{"formula": "CeTiGe", "sg": "P4/nmm", "case": "(100) surface, 10.0 Å film", "xc": "DFT-LDA", "remark": "doubtful: it includes the strain energy of another functional's geometry", "surface energy [J/m2]": 1.7}
{"formula": "Sn3Si5", "sg": "I-42m", "xc": "RS-DDH", "calculated widest gap near the Fermi level [eV]": 0.893, "calculated gap between filled and empty levels [eV]": 0.893}
{"formula": "monoclinic K2Ti2O5", "sg": "C2/m", "case": "phosphorus atom occupying an oxygen lattice site (next to 1 Ti), substituted fraction x = 1/20", "xc": "BEEF-vdW", "net spin moment of the cell [μB]": 1.001, "largest spin moment on one atom [μB]": 0.353}
{"formula": "monoclinic WV2O5N", "sg": "Pc", "case": "distant pair", "xc": "HSEsol", "remark": "doubtful: it includes the strain energy of another functional's geometry", "interaction energy of the pair (negative for attraction) [eV]": -0.038}
{"formula": "orthorhombic Ag2La4HgSn", "sg": "Pmmm", "xc": "r²SCAN+rVV10+SOC", "density of states within about 0.4 eV of the Fermi level [states/eV per atom]": 0.888}
{"formula": "Sc4ZrRh5", "sg": "P4/mmm", "case": "(101) surface, 12.4 Å film", "xc": "HSE03", "calculated band gap [eV]": 0.0}
{"formula": "triclinic Y3BiO3", "sg": "P-1", "case": "sulfur atom occupying an oxygen lattice site (site 3 of 3), substituted fraction x = 1/12", "xc": "HSE06 hybrid DFT", "calculated widest gap near the Fermi level [eV]": 0.740, "calculated gap between filled and empty levels [eV]": 0.740}
{"formula": "orthorhombic SrPb4Se5", "sg": "Immm", "case": "(010) surface plane, 12.2 Å thick film", "xc": "r2SCAN meta-GGA", "mean distance to the nearest neighbour [Å]": 2.896, "distance between the film's outermost nuclei [Å]": 9.274, "shortest distance between two atoms [Å]": 2.846}
{"formula": "orthorhombic Mo2Rh5Co", "sg": "Amm2", "case": "neutral molybdenum antisite on the rhodium site (site 2 of 3), simulation box of 32 atoms", "xc": "HISS", "net spin moment of the cell [μB]": 8.985, "largest spin moment on one atom [μB]": 2.354}
{"formula": "tetragonal Ba2SrAu", "sg": "P4/mmm", "case": "cesium atom occupying a barium lattice site, substituted fraction x = 1/16", "xc": "r²SCAN+D4", "density of states within about 0.4 eV of the Fermi level [states/eV per atom]": 0.995}
{"formula": "triclinic Ba3SrCu4O6", "sg": "P1", "xc": "HSE06 hybrid DFT", "volume [Å³/atom]": 21}
{"formula": "monoclinic Li2CaI4", "sg": "C2/m", "case": "(010) surface plane, 11.4 Å thick film", "xc": "DFT-LDA", "electron affinity [eV]": 2.8}
{"formula": "geikielite (MgTiO3)", "sg": "R-3", "xc": "PBEsol+DMFT", "largest lasting moment of a d shell in the paramagnet [μB]": 0.000, "largest instantaneous moment of a d shell [μB]": 1.169}
{"formula": "TiCo3", "case": "(0001)-oriented slab, roughly 8 Å in thickness, outermost Ti sites occupied by Pt", "xc": "DFT (PBEsol)", "remark": "doubtful", "work function [eV]": 5.1}
{"formula": "Li2Ba2PSb", "sg": "P-6m2", "case": "neutral P vacancy, 24-atom cell", "xc": "BLYP", "remark": "doubtful: the moment doesn't fit the electron count, so bands are partly filled on this k-mesh", "calculated gap between filled and empty levels [eV]": 0.000}
{"formula": "L12 TaIr3", "sg": "Pm-3m", "case": "(311) surface, 7.0 Å film", "xc": "r²SCAN+SOC", "work function [eV]": 4.7}
{"formula": "tetragonal SrMg6Sn2", "sg": "P4/mmm", "case": "neutral missing strontium atom, simulation box of 36 atoms", "xc": "r2SCAN meta-GGA", "mean outward shift of the defect site's first shell of neighbours [Å]": -0.032, "largest shift of a host atom [Å]": 0.055}
{"formula": "Ti2ZnSb3", "sg": "P-4m2", "case": "Cd substituting for Zn, 1 in 4", "xc": "r²SCAN+SOC", "density of states within about 0.4 eV of the Fermi level [states/eV per atom]": 0.619}
{"formula": "rhombohedral GaAlS3", "sg": "R32", "xc": "HSE06 hybrid DFT", "lattice constant a [Å]": 6.086, "lattice constant c [Å]": 16.47}
{"formula": "Zr6Ti3VAg2", "sg": "I4mm", "xc": "DFT (PBEsol)", "remark": "doubtful", "largest spin moment on one atom [μB]": 0.633}
{"formula": "orthorhombic Cu3PS4", "sg": "Pmn2_1", "case": "iodine atom occupying a sulfur lattice site (site 2 of 3), with 6.25% iodine", "xc": "r2SCAN meta-GGA", "net spin moment of the cell [μB]": 1, "largest spin moment on one atom [μB]": 0.203}
{"formula": "Ag2In3Bi", "sg": "Fmm2", "xc": "DFT (PBEsol)", "remark": "without LO-TO splitting", "top optical phonon [cm-1]": 165}
{"formula": "Ru3Ge7", "sg": "Im-3m", "case": "neutral Ge vacancy (7-fold site), 40-atom cell, Ge-rich", "xc": "HSE06 hybrid DFT", "remark": "doubtful: it includes the strain energy of another functional's geometry", "defect formation energy [eV]": 2.4}
{"formula": "Hf3ZrCN2", "sg": "R3m", "xc": "HSE06 hybrid DFT", "density of states within about 0.2 eV of the Fermi level [states/eV per atom]": 0.438}